DFT results

r2SCAN predicts that IrHfLa (space group P4/nmm) has a nearest-neighbour bond length d(Hf–Ir) of 2.69 Å and a nearest-neighbour bond length d(La–Ir) of 2.88 Å.